Simulation summary

When the reaction SiH3CH3(g) → SiH2CH3* + H* (dissociative adsorption) at two bonded surface atoms (bare Si and bare Si) on H-covered Si(110) surface, apart from the reacting sites (1.25 nm² cell) is calculated with transition-state theory on HSE06-D3(BJ)//r2SCAN+rVV10 (remark: r2SCAN+rVV10 missed its lab check on barriers), the log10 of the reaction rate per free site in s⁻¹ from the gas at 1 Torr and 400 °C is 2.6, the log10 of the reaction rate per free site in s⁻¹ from the gas at 1 Torr and 600 °C is 2.4, the log10 of the reaction rate per free site in s⁻¹ from the gas at 1 Torr and 800 °C is 2.3, the log10 of the reaction rate per free site in s⁻¹ from the gas at 1 Torr and 1000 °C is 2.3, the log k (base 10, s⁻¹) referenced to the adsorbed state, T = 400 °C is 9.5 and the log k (base 10, s⁻¹) referenced to the adsorbed state, T = 600 °C is 10.1. When the etch step (*O)SiF3 + MeOH(g) → *OH + SiF3(OCH3)(g) (MeOH breaking the last Si-O back bond; once the site has reacted with 2 HF) on a-SiO2 surface with OH coverage of 4.1 nm⁻² (at the Si that starts bonded to F at 1.56, F at 1.57, F at 1.57 and O at 1.60 Å, whose 1.60 Å bond breaks, 1.45 nm² cell) is calculated with transition-state theory on HSE06-D3(BJ)//r2SCAN+rVV10 with a CCSD(T) cluster correction (remark: r2SCAN+rVV10 missed its lab check on barriers; one patch of a glass that a learned potential made; one site of one small amorphous model; the surface is metastable, as it has a lower form), the log10 of the reaction rate per free site in s⁻¹ from the gas phase at 1 Torr and 25 °C is -10.1, the log10 of the reaction rate per free site in s⁻¹ from the gas phase at 1 Torr and 250 °C is -5.3, the log10 of the reaction rate per free site in s⁻¹ from the gas phase at 1 Torr and 600 °C is -2.6, the decadic logarithm of the barrier-crossing rate constant in s⁻¹ from the adsorbed state at 25 °C is -7.1, the decadic logarithm of the barrier-crossing rate constant in s⁻¹ from the adsorbed state at 250 °C is 1.8 and the decadic logarithm of the barrier-crossing rate constant in s⁻¹ from the adsorbed state at 600 °C is 6.6.